DFT results

unsupported 5-cation-layer Hf0.5Zr0.5O2 (111) slab cleaved from the monoclinic P21/c phase, 4 HF adsorbed on each side of the slab per 49 Å² cell, alternating Hf and Zr cation planes by r2SCAN+rVV10 (remark: not checked against measurements) => surface stress along the cell's 7.29 Å edge (positive if tensile) -1.14 N/m, surface stress perpendicular to the cell's 7.29 Å edge (positive if tensile) -0.69 N/m, magnitude of the shear surface stress along the cell's 7.29 Å edge 0.21 N/m